{"formula": "Si•(O₂Si) dangling bond near the Si(110)/SiO2 boundary", "case": "1.4 Å into the amorphous SiO2 from interface 1, total charge 0, reaction: Si-H + H2O → Si-OH + H2", "xc": "DFT-HSE06", "remark": "one path at one site in one model; the products have a lower arrangement; not checked against measurements", "energy of the final state relative to the neutral passivated site alone and H2O in the gas [eV]": -0.26}